First-principles data

Crystal  Symmetry  Case  Theory  Remark  Result
diffusion of the interstitial H along the coincidence interface of RuAl(110) with Ti-terminated TiN(111)  -  coincidence-site match of 13:21 surface cells, θ = 11.3°, TiN strain 1.7%, -1.2%  r²SCAN  this method missed its lab check; an idealized interface  migration activation energy E$_{a}$,m parallel to [001] 0.72 eV; migration activation energy E$_{a}$,m parallel to [1-10] 0.72 eV; migration barrier along the easiest direction, referenced to bulk 0.53 eV; migration barrier in the easiest direction minus the bulk's, plus the segregation energy -0.10 eV
pre-reaction complex of the gas-phase ligand exchange MoOF$_{4}$ + Al(C$_{2}$H$_{5}$)$_{3}$ → MoO(C$_{2}$H$_{5}$)F$_{3}$ + Al(C$_{2}$H$_{5}$)$_{2}$F  -  spin multiplicity 1  PBE0-D3(BJ)//ωB97X-D3(BJ)  not checked against measurements  ΔH(298 K) relative to separated reactants -35.1 kJ mol⁻¹
reaction Sc(N(CH3)2)3* → Sc(CH3NCH2)(N(CH3)2)2* + H* on Al/Sc-terminated Al3Sc(111) precovered with 10.3 H per nm²  -  slab cell with a surface area of 2.03 nm²  RPBE//rev-vdW-DF2  -  transition-state energy referenced to the vapour-phase reactant 1.11 eV; change in transition-state energy from the clean surface, with both energies relative to the gas 0.94 eV
gaseous MgCpPh  -  name: (cyclopentadienyl)(phenyl)magnesium  ωB97M-V//ωB97X-D3(BJ)  -  energy change of the cation on relaxation from the neutral geometry -0.75 eV
amorphous-phase Ga$_{2}$O$_{3}$  -  Ga atom (bonded to 4 O; 3.74 Å from the defect) at an O vacancy (charge +2; the missing O was bonded to 3 Ga; nearest metals Ga at 2.4 Å, Ga at 2.7 Å, Ga at 2.8 Å, Ga at 3.0 Å and Ga at 3.0 Å)  LAK on r2SCAN geometries  such values missed their lab check; a learned potential made the glass  C_Q(⁷¹Ga) -9.1 MHz
elementary step SiH$_{3}$CH$_{3}$* → CH$_{3}$* + SiH$_{3}$* over the Si termination of TaSi$_{2}$(10-12) in the presence of preadsorbed iodine (6.5 atoms/nm²)  -  slab cell with a surface area of 1.53 nm²  rev-vdW-DF2  this method missed its lab check on clean surfaces' barriers; the surface itself rearranges; an adsorbed state may be short-lived; the barrier may be far too high, as the path may not begin at the reactant's lowest pose; the search may have missed a lower arrangement of the layer; only an estimate, as no saddle converged  activation barrier relative to the adsorbed reactant 1.90 eV
V_O defect in the interface region of Si$_{4}$O$_{5}$N$_{2}$ on Si(001)  -  4.7 Å into the amorphous Si4O5N2 from interface 1, total charge 0, reaction: among the atoms of Si-Si + HF, a step that breaks F-H and forms Si-H and Si-F  r2SCAN+rVV10 + transition-state theory with a kT/h prefactor  one path at one site in one model; a more direct path may be much lower; may include a change elsewhere in the stack; the products have a lower arrangement; not checked against measurements  common logarithm of the zero-point-corrected back-reaction rate in s⁻¹ at 125 °C -37.9; common logarithm of the zero-point-corrected back-reaction rate in s⁻¹ at 400 °C -16.9
monoclinic ZrO2  P21/c  Ga on Zr's site next to interstitial F, charge -2, on the O site with 3 Zr at 2.05 to 2.16 Å  r²SCAN  -  Q_O (Bader, single atom at r = 2.9 Å from the defect centre) -1.32 e; Q_O (Bader, single atom at r = 3.1 Å from the defect centre) -1.34 e; Q_O (Bader, single atom at r = 3.2 Å from the defect centre) -1.29 e; Q_O (Bader, single atom at r = 3.3 Å from the defect centre) -1.29 e; Q_Zr (Bader, single atom at r = 3.5 Å from the defect centre) 2.68 e; Q_O (Bader, single atom at r = 3.5 Å from the defect centre) -1.28 e
InAlP2 (P-4m2) with S on 1.56% of the P sites (3.4×10²⁰ cm⁻³)  -  ordered alloy, periodic array of neutral dopants, at the undoped r2SCAN lattice, no spin-orbit coupling  r²SCAN  the same calculation in HSE06 missed its lab check; the sampled k-points may miss some valleys  optical effective mass of the undoped host with the same number of electrons added in a jellium background 0.427 mₑ; unscreened ω$_{p}$ of the jellium-compensated pristine host at equal electron concentration 1.05 eV
fourth intermediate in the aqueous cleavage of the Si-N bond of Si(NH2)2(OH)-NHSiH3 (a cluster model of silicon nitride) by H3PO4  -  3 further explicit waters, etchant at 1 mol/L, associative path; at this point: adduct  ωB97M-V/SMD//B3LYP-D4  -  Wiberg bond index (WBI) for the Si-N bond to the departing group 0.47; partial charge on the central Si from IAO population analysis 1.75 e; intrinsic atomic orbital (IAO) charge of the departing nitrogen -0.94 e
reaction CoCp(CO)2* → Co(cyclo[CCHCHCHCH])(CO)2* + H* on Co/Si-terminated CoSi(100) precovered with 5.1 CH3 per nm²  -  slab cell with a surface area of 1.56 nm²  harmonic transition-state theory on rev-vdW-DF2  this method missed its lab check on clean surfaces' barriers; may be too fast, as any rise to the separated fragments isn't counted  lg(k$_{fwd}$/s⁻¹) at 200 °C 11.9; lg(k$_{fwd}$/s⁻¹) at 300 °C 12.0; lg(k$_{fwd}$/s⁻¹) at 400 °C 12.1; log10 of the reactive sticking coefficient at 300 °C, neglecting site blocking by the layer 0.0
splitting of chemisorbed AlClI$_{2}$ into adsorbed AlClI and an iodine adatom on Al-terminated Ni$_{2}$Al$_{3}$(10-11)  -  -  rev-vdW-DF2  -  breaking Al-I bond distance at the TS 3.61 angstrom; absolute value of the transition-state imaginary frequency, frozen slab 51 1/cm; net adsorbate charge at the transition state from Bader analysis -1.38 e; ZPE correction to the forward barrier -0.01 eV
reaction 3 WO2Cl2(g) + 4 CO(g) → W(s) + 2 WOCl3(g) + 4 CO2(g)  -  -  CCSD(T) with measured sublimation enthalpies  -  enthalpy change of the reaction at 298 K 0.13 eV
Si(100)-2×1 slab with the dangling bond of every dimer atom saturated by one H  -  reaction Si-H* + SiH2(NHtBu)2 → Si-SiH2(NHtBu)* + tBuNH2 (ligand exchange on a hydrogen-ended surface), A$_{cell}$ = 1.18 nm²  r2SCAN+rVV10  not checked against measurements; a lower path may exist; crowded by its periodic images; the saddle may be that of another motion  ΔE‡ relative to the adsorbed reactants 1.27 eV; TS energy relative to isolated reactants 0.70 eV; reverse activation barrier from an intermediate 0.83 eV; largest energy rise from any state to any later state along the reaction coordinate, including product desorption 1.27 eV
aqueous conversion of [Ti(SO4)2(H2O)4] (pentagonal bipyramidal, singlet, ligand bound by 3 sulfuryl O) to [Ti(HSO4)(SO4)(OH)(H2O)3] (octahedral, singlet, ligand bound by 2 sulfuryl O, protonated at sulfuryl O)  -  balanced by liquid water; ligand, in any protonation state: sulfate  LC-ωPBE-D3(BJ)/SMD//B3LYP-D4 with no outer waters  not checked against measurements  standard Gibbs free energy change at 25 °C -21.4 kJ mol⁻¹
gaseous SnCl2(NH2)2  -  name: diamidodichlorotin  binary-encounter-Bethe (BEB) theory on G0W0 levels//ωB97X-D3(BJ)  not checked against measurements  total electron-impact ionization cross section at 100 eV 15.2 Å²; total electron-impact ionization cross section at 200 eV 11.8 Å²; total electron-impact ionization cross section at 500 eV 6.78 Å²; total electron-impact ionization cross section at 1000 eV 4.07 Å²